At the r²SCAN level, Li3Mo2N4 [R-3m] (spin-orbit: if heavy) shows a logarithmic moment ω_log of the Eliashberg spectral function at the r2SCAN level, after any spin-orbit correction of 34.7 meV, a clean-limit λ_L (r2SCAN, SOC-corrected where applicable) of 83 nm, a clean-limit coherence length (r2SCAN, with any SOC correction) of 331 nm and a λ × mean-squared phonon energy from r2SCAN (SOC correction included, if any) of 918 meV².

At the r2SCAN+U level, Cu3Co2AlO6 [#193] shows a calculated minimum direct energy gap of 1.96 eV.

At the r²SCAN level, Mo3O3N [#176] shows an incompressibility of 182 GPa.

At the r²SCAN level, the (10-14) surface of LaZnO [R-3m] shows a surface energy of 0.60 J/m^2.